Simulation summary

When Pd_Co (14-fold site) in rhombohedral Co₁₇Y₂ (1/34 substitution) is calculated with PBEsol, the N(E) within ~0.4 eV of EF is 1.148 states/eV per atom, the spin polarisation of the electronic states near the Fermi level is -63.69 %, the net μ_spin per cell is 49.12 Bohr magnetons and the maximum site-projected spin moment is 1.690 Bohr magnetons.
When Ga_Hg in HgCd₃S₂Se₂ [No. 160] (1/4 substitution) is calculated with HSE06, the calculated maximum gap around the Fermi energy is 0.762 eV and the calculated electronic gap between occupied and empty levels is 0.000 eV.
We ran HSE06 on the (110) facet of HgMgSe₂ [No. 122] (slab thickness = 8.5 Å) and found that its mean nearest-neighbour distance is 2.550 Å, its film thickness (nucleus to nucleus) is 6.952 Å and its closest atom–atom distance is 2.512 Å.
When Va_Mg× (next to 4 Ga and 5 Mg) in Ga₂Mg₃Ba [No. 2] (supercell size: 36 atoms, reference: pure elements) is calculated with HSE06 (remark: doubtful: it includes the strain energy of another functional's geometry), the E_f is 1.48 eV.
We ran vdW-DF3-opt1 on Sn₃CuAu₃ [No. 148] (remark: doubtful: it includes the strain energy of another functional's geometry) and found that its enthalpy of formation is -0.05 eV/atom.
When Sᵢ× in Pt₂SnHfS₈ [No. 1] (calculated in a cell of 24 atoms) is calculated with HSE06+D3(BJ), the calculated maximum gap around the Fermi energy is 1.536 eV and the calculated electronic gap between occupied and empty levels is 1.536 eV.
We ran MACE-MPA-0 (machine-learned potential) on Ti₄ZrHfN₆ [No. 8] and found that its vt (polycrystal) is 4.258 km/s and its θD from elastic constants is 644.8 K.
When BaHBr₂ [No. 6] is calculated with r2SCAN, the average electron effective mass is 0.87 m_e.
We ran r2SCAN on Mg2HfZrRh2Ga2 [P-4m2] (remark: doubtful: the k-mesh, or the interpolation on it, may be too coarse) and found that its reflectance (589 nm) is 42.60 %, its n(589 nm) is 2.939 and its optical extinction coefficient at a wavelength of 589 nm is 2.228.
When Sn₂VTiSe₈ [No. 1] is calculated with HISS, the maximum site-projected spin moment is 1.868 Bohr magnetons.
When TiZr₄N₅ [No. 166] is calculated with revTPSS (remark: doubtful: it includes the strain energy of another functional's geometry), the enthalpy of formation is -1.83 eV/atom.
When Au_Pt in Cu₃PtLa₂ [No. 69] (1/6 substitution) is calculated with PBEsol, the substitution energy E_sub is 0.50 eV.
We ran r2SCAN on Ti2VSn2S10 [C2/m] (remark: doubtful: it includes the strain energy of another functional's geometry) and found that its enthalpy of formation is -0.98 eV/atom.
We ran r²SCAN+SOC on a neutral Pt-on-Zr antisite (15-fold site) in Zr5Rh2Pt [Fmmm] (32-atom cell, from the pure elements) (remark: doubtful: it includes the strain energy of another functional's geometry) and found that its E_f is -0.94 eV.
When Ge_Pt in AlCuPt₂ [No. 123] (1/16 substitution) is calculated with r²SCAN+SOC, the N(E) within ~0.4 eV of EF is 0.276 states/eV per atom.
We ran LDA on a vanadium-for-molybdenum substitution (site 2 of 2) in Mo₂TiS₆ [No. 8] (1/6 substitution) and found that its N(E) within ~0.4 eV of EF is 0.462 states/eV per atom, its net μ_spin per cell is 0.002 Bohr magnetons and its maximum site-projected spin moment is 0.002 Bohr magnetons.